DFT results

r2SCAN run on WAl5 in No. 155, uniaxially strained by +3.6% along [1-100], zero transverse strain finished: lowest optical phonon at the zone centre (negative if imaginary) = 145.7 cm⁻¹
PBEsol run on Ga2PAs in C2/m finished: lowest optical phonon at the zone centre (negative if imaginary) = 54.70 cm⁻¹, mean lattice thermal conductivity at 300 K = 23.10 W/(m K), mean lattice thermal conductivity at 300 K with a single isotope of each element = 23.48 W/(m K) [experiment: GaP0.5As0.5 (alloy, F-43m): thermal conductivity = 0.14 W/(cm K) (polycrystal, 273 K, Te-, Se- or Si-doped, n = 2-4e18 cm-3)]
PBEsol run on lithium silicofluoride (Li2SiF6) in No. 162 finished: lowest optical phonon at the zone centre (negative if imaginary) = 147.9 cm⁻¹, mean electronic relative permittivity = 2.080, long-wavelength refractive index (mean over directions) = 1.442, birefringence (extraordinary less ordinary index) = 0.001
rVV10 run on ordered Ge0.25Sn0.75O in No. 38 finished: lowest optical phonon at the zone centre (negative if imaginary) = -76.34 cm⁻¹
PET-OMAD-S+D3(BJ) (machine-learned potential) run on InGa4PAs4 in No. 160, biaxially strained by +1.5% in the (0001) plane, cell otherwise fixed finished: lowest optical phonon at the zone centre (negative if imaginary) = 34.44 cm⁻¹
HSE06 run on CdMn2TiO6 in No. 146, constrained to the CdMn2SnO6 lattice finished: lowest optical phonon at the zone centre (negative if imaginary) = 113.1 cm⁻¹
PBEsol run on WNb2Si2 in P4/mbm finished: lowest optical phonon at the zone centre (negative if imaginary) = 112.7 cm⁻¹, resistivity from phonons at 300 K (in the basal plane) = 30.59 μΩ cm, resistivity from phonons at 300 K (along c) = 56.52 μΩ cm, electron-phonon coupling constant λ = 0.553, electrons' mean free path at 300 K = 3.965 nm
PBEsol run on Na3H2F in Immm finished: lowest optical phonon at the zone centre (negative if imaginary) = 144.7 cm⁻¹, mean electronic relative permittivity = 2.672, long-wavelength refractive index (mean over directions) = 1.635
r2SCAN run on Na2ZnSiSe2S2 in No. 5 finished: lowest optical phonon at the zone centre (negative if imaginary) = 66.88 cm⁻¹, mean electronic relative permittivity = 4.532, long-wavelength refractive index (mean over directions) = 2.129
PBEsol run on SrAg5Zn in I-4m2 finished: lowest optical phonon at the zone centre (negative if imaginary) = 52.15 cm⁻¹, resistivity from phonons at 300 K (in the basal plane) = 11.88 μΩ cm, resistivity from phonons at 300 K (along c) = 15.29 μΩ cm, electron-phonon coupling constant λ = 0.322, electrons' mean free path at 300 K = 12.78 nm
PET-OMat-S (machine-learned potential) run on trichromium silicide (Cr3Si) in No. 223, biaxially strained by -3.6% in the (001) plane, cell otherwise fixed finished: lowest optical phonon at the zone centre (negative if imaginary) = 229.6 cm⁻¹
PET-OMat-S (machine-learned potential) run on La2AlTe in No. 123 finished: lowest optical phonon at the zone centre (negative if imaginary) = 51.00 cm⁻¹